[HISS] an O vacancy with added NH near the interface of amorphous Al2O3 on amorphous InGaZnO4, 5.1 Å into the amorphous Al2O3 from interface 1 (remark: one site in one model; a nearby site is lower; a lower state of another sort isn't counted; a lower structure may be missing; not checked against measurements): NH-radical binding energy (bound if >0), q = +2 before and after binding = 2.09 eV, NH binding energy referenced to the free radical (EF at the valence band edge EV of amorphous InGaZnO₄, positive if favorable) = 2.09 eV, binding energy relative to an isolated NH radical (positive if bound) with the Fermi level at midgap of amorphous InGaZnO₄ = 2.38 eV, E_bind relative to a free NH radical (Fermi energy at the CBM of amorphous InGaZnO₄, positive for exothermic binding) = 5.93 eV
[r2SCAN] an O vacancy with added NH near the interface of amorphous SiO2 on amorphous InGaZnO4, 5.6 Å into the amorphous SiO2 from interface 1 (remark: one site in one model; not checked against measurements): NH-radical binding energy (bound if >0), q = +2 before and after binding = 1.58 eV, NH-radical binding energy (bound if >0), q = +1 before and after binding = 4.23 eV, NH-radical binding energy (bound if >0), q = 0 before and after binding = 6.62 eV, NH binding energy referenced to the free radical (EF at the valence band edge EV of amorphous InGaZnO₄, positive if favorable) = 1.81 eV, binding energy relative to an isolated NH radical (positive if bound) with the Fermi level at midgap of amorphous InGaZnO₄ = 2.86 eV, E_bind relative to a free NH radical (Fermi energy at the CBM of amorphous InGaZnO₄, positive for exothermic binding) = 4.37 eV
[r2SCAN] an O vacancy with added NH near the interface of amorphous HfO2 on amorphous InGaZn4O7, 0.2 Å into the amorphous HfO2 from interface 1 (remark: one site in one model; not checked against measurements): NH-radical binding energy (bound if >0), q = 0 before and after binding = 6.40 eV
[HSE06] V_O+NH near the interface of amorphous HfO₂ on amorphous In₂O₃, at a depth of 1.3 Å in amorphous In₂O₃ from interface 1 (remark: one site in one model; not checked against measurements): NH-radical binding energy (bound if >0), q = 0 before and after binding = 4.06 eV